crystal & symmetry & method & remark & electron effective mass [m_0] \\
\hline
CaMg2ZnBi2N6 & P1 & DFT-r2SCAN & - & 0.14 \\
HfSn2S4Se2 & P-3m1 & optB88-vdW & - & 0.43 \\
monoclinic Al7 As4 Ga1 P3 Sb1 & No. 6 & DFT-PBEsol & - & 0.30 \\
rhombohedral In1 S2 Y1 & No. 166 & DFT-HSE06 & - & 0.91 \\
Cd2Be3S3Se2 & Imm2 & DFT-PBEsol & - & 0.21 \\
tetragonal Cu2 S4 Ti1 Zn1 & No. 121 & DFT-r2SCAN & - & 1.14 \\
Hf4Ni4AlGaSb2 & I-4 & HLE17 & doubtful: the gap is so narrow that the bands may be inverted & 0.41 \\
monoclinic Ba1 Ge2 Se8 Sr3 & No. 6 & DFT (LDA) & - & 0.28 \\
MgAl2Se3S & Cm & DFT-r2SCAN & - & 0.26 \\
Sr2Se5S & P1 & mTASK & doubtful & 0.38 \\
KSnHI2 & P21/m & rVV10 & - & 0.39 \\
orthorhombic In1 O3 Sc1 & No. 74 & DFT-r2SCAN & - & 0.35 \\